{"compound": "Y3GaAl2N6", "space_group": "P3m1", "method": "r²SCAN", "m_e* [m0]": 0.27}
{"compound": "BaCdOSe", "space_group": "#186", "method": "mTASK", "m_e* [m0]": 0.28}
{"compound": "CsKAu2F8", "space_group": "Imm2", "method": "r²SCAN", "remark": "doubtful", "m_e* [m0]": 2.48}
{"compound": "Cs3F3O3W", "space_group": "#146", "method": "GGA-PBEsol", "remark": "doubtful", "m_e* [m0]": 3.04}
{"compound": "InGa2Al2As5", "space_group": "I-4m2", "method": "MGGAC", "m_e* [m0]": 0.19}
{"compound": "CaPbTe2", "space_group": "P4/mmm", "method": "WC", "m_e* [m0]": 0.13}
{"compound": "LaNaO6Sn2", "space_group": "#146", "method": "GGA-PBEsol", "m_e* [m0]": 0.42}
{"compound": "BiRbSTe", "space_group": "#160", "method": "LMBJ", "m_e* [m0]": 0.24}
{"compound": "CsBaCO3F", "space_group": "P-6m2", "method": "GGA-PBEsol", "m_e* [m0]": 0.52}
{"compound": "Cs2MgICl3", "space_group": "Immm", "method": "r²SCAN", "m_e* [m0]": 0.41}
{"compound": "AlGeO3", "space_group": "P-31m", "method": "MS-B86bl", "m_e* [m0]": 0.40}
{"compound": "Mg6SSe2Te3", "space_group": "Pm", "method": "LDA", "m_e* [m0]": 0.19}
{"compound": "Ca4MgTe5", "space_group": "#71", "method": "LDA", "remark": "doubtful", "m_e* [m0]": 0.33}
{"compound": "GaAl3Sb3As", "space_group": "Pmm2", "method": "LDA", "remark": "doubtful", "m_e* [m0]": 0.15}
{"compound": "Au2MgSnTe4", "space_group": "#82", "method": "HSE06", "remark": "doubtful: the gap is so narrow that the bands may be inverted", "m_e* [m0]": 0.03}
{"compound": "Zn3SnS4", "space_group": "I-42m", "method": "GGA-PBEsol", "m_e* [m0]": 0.49}